Compound & Space group & Case & Method & Remark & Critical defect density n$_c$ for a 10% loss of lattice thermal conductivity (LTC) at 300 K [per cm³] & Critical defect density n$_c$ for a 50% loss of lattice thermal conductivity (LTC) at 300 K [per cm³] \\
\hline
zinc-blende GeSi & F-43m & Sr on Si's site, ordered model, neutral, Sr relaxed off the site, like an interstitial beside a vacancy & r2SCAN + T-matrix and Boltzmann transport & this method missed its lab check; rough, as its electronic state depends on the k-points; the real, disordered material conducts heat much less well; rough, as an atom is too loosely held to be harmonic; sensitive to a small gap between the defect's levels & 1.1e+18 & 1.5e+19 \\
α-beryllium oxide & - & point defect As$_{O}$, zero charge, 1 unpaired e⁻, directional avg. & r2SCAN + T-matrix and Boltzmann transport & this method missed its lab check; leaves out scattering by the defect's spin or reorientation & 3.5e+18 & 4.1e+19 \\